compound	system	method	remark	result
RuAl(110)–HfN(110) interface	-	r2SCAN+rVV10	-	ideal work of separation (W$_{sep}$) 3.65 J m-2; work of adhesion (capped at twice the metal surface energy) 3.65 J m-2; wetting angle θ 69 deg; metal–substrate distance 2.16 angstrom
I-42d CuPN2(101) on P42/mnm FeF2(001)	-	r2SCAN+rVV10	-	separation work 1.19 J m-2; shortest nearest-neighbor distance across the interface 1.87 angstrom; interface dipole potential 1.37 eV
largely disordered CdTc on amorphous HfO2 with 2 O/nm² between them	-	r2SCAN	a learned potential made the glass	workfunction of the detached gate metal 4.613 eV; work of separation W$_{sep}$ without relaxation 2.040 J m-2
Si(001)/NiSi(212) heterointerface with Sb atoms occupying Si sites	1.69×10¹⁴/cm²	HSE06	the contact is strongly strained; the reference site may not be converged; a lone dopant may differ; an idealized interface; the same calculation in r2SCAN failed its lab check	E(impurity at interface) − E(impurity in bulk Si) -1.05 eV; bulk-to-interface segregation energy ΔE$_{seg}$ (NiSi bulk reference) -1.11 eV; energy to move the dopant from the silicon interior to the NiSi interior 0.07 eV
P$\bar{3}$m1 ZrS$_2$(0001)/R$\bar{3}$c IrF$_3$(0001)	-	r2SCAN+rVV10	-	separation work 0.93 J m-2; shortest nearest-neighbor distance across the interface 2.27 angstrom; interface dipole potential -1.25 eV
As in place of Si at the interface of MoSi2(001) on Si(110)	1.59×10¹⁴ per cm²	HSE06	a nearly equal site gives another shift; an idealized interface; the same calculation in r2SCAN failed its lab check	ΔΦ$_{Bn}$ (doped − undoped) -0.38 eV
P2$_1$/c LaTaO$_4$(100)/F$\bar{4}$3m ZnS(110) heterojunction	-	r2SCAN+rVV10 with HSE06 band edges	-	valence band offset of LaTaO$_4$ with respect to ZnS -1.55 eV; conduction band offset of LaTaO$_4$ with respect to ZnS 0.04 eV
TiPt3 on Si(001)	-	r2SCAN with HSE06 band edges	this method failed its lab check	φ$_{Bn}$ 0.62 eV; φ$_{Bp}$ 0.50 eV
AgAl on amorphous Al2O3	-	r2SCAN with HSE06 band edges	a learned potential made the glass; doubtful	φ$_{Bp}$ 4.629 eV
F$\bar{4}$3m BAs(110)/Cmcm Sr$_2$Ta$_2$O$_7$(010) heterojunction	-	r2SCAN+rVV10 with HSE06 band edges	-	valence band offset of BAs with respect to Sr$_2$Ta$_2$O$_7$ 2.04 eV; conduction band offset of BAs with respect to Sr$_2$Ta$_2$O$_7$ -0.56 eV
Mo(110)–ZrSiO$_4$(101) interface	-	r2SCAN+rVV10 with HSE06 band edges	-	φ$_{Bn}$ 2.23 eV
I$\bar{4}$2d CuAlTe$_2$(110)/F$\bar{4}$3m GaSb(110)	-	r2SCAN+rVV10	-	separation work 1.13 J m-2; distance between the closest film and substrate atoms 2.51 angstrom; interface dipole energy 0.10 eV